Within r²SCAN+rVV10 shifted to the HSE06 gap, C11H15ClN4O2 (P-1) is found to have a Abbe number of 8.9.
Within r²SCAN+rVV10 shifted to the HSE06 gap, C16H8BrClF3NO (P-1) is found to have a Abbe number of 8.2.
Within r²SCAN+rVV10 shifted to the HSE06 gap, C15H9BrCl2O (P-1) is found to have a Abbe number of 7.6.
C16H4N2S2F6 (P-1) was studied in r²SCAN+rVV10 shifted to the HSE06 gap, where its Abbe number equals 4.7.
NiPt2F8 (C2/m) was studied in r²SCAN+U shifted to the HSE06 gap, where its Abbe number equals 6.0.
RbBr2F (P4/mmm) was studied in r²SCAN+rVV10 shifted to the HSE06 gap, where its Abbe number equals 15.
Within r²SCAN+rVV10 shifted to the HSE06 gap, AlNS2Cl4 (Pnma) is found to have a Abbe number of 6.0.
Within r²SCAN+rVV10 shifted to the HSE06 gap, C10H14N3NaO5S (P-1) is found to have a Abbe number of 10.
Within r²SCAN+rVV10 shifted to the HSE06 gap, C14H10FNOS (P-1) is found to have a Abbe number of 10.
Within r²SCAN+rVV10 shifted to the HSE06 gap, C13H10N4O4 (P-1) is found to have a Abbe number of 3.5.
Within r²SCAN+rVV10 shifted to the HSE06 gap, HgI2Cl (P1) is found to have a Abbe number of 6.7.
Within r²SCAN shifted to the HSE06 gap, CsKF3 (P21/m) is found to have a Abbe number of 13.
Within r²SCAN+rVV10 shifted to the HSE06 gap, C12H10Br2N2Zn (P-1) is found to have a Abbe number of 6.8.
C7H8Br2 (P-1) was studied in r²SCAN+rVV10 shifted to the HSE06 gap, where its Abbe number equals 5.5.
NH4PH2Se2 (Cmme) was studied in r²SCAN+rVV10 shifted to the HSE06 gap, where its Abbe number equals 10.
Within r²SCAN shifted to the HSE06 gap, KAcCuO3 (C2/m) is found to have a Abbe number of 8.1.
Within r²SCAN shifted to the HSE06 gap, Ca3AgHf3F20 (P63/m) is found to have a Abbe number of 3.4.
Rb2FeSe2 (Ibam) was studied in r²SCAN+rVV10 shifted to the HSE06 gap, where its Abbe number equals 5.7.
C11H8Br2 (P21) was studied in r²SCAN+rVV10 shifted to the HSE06 gap, where its Abbe number equals 8.1.
Within r²SCAN+rVV10 shifted to the HSE06 gap, C18H14N2 (P21) is found to have a Abbe number of 7.6.
C14H11BrO2S (P21) was studied in r²SCAN+rVV10 shifted to the HSE06 gap, where its Abbe number equals 4.7.
Within r²SCAN+rVV10 shifted to the HSE06 gap, C13H12F3N5 (P-1) is found to have a Abbe number of 12.
Within r²SCAN shifted to the HSE06 gap, K2SeCl2F4 (I4/mmm) is found to have a Abbe number of 13.
C12H10O4S2 (P-1) was studied in r²SCAN+rVV10 shifted to the HSE06 gap, where its Abbe number equals 4.9.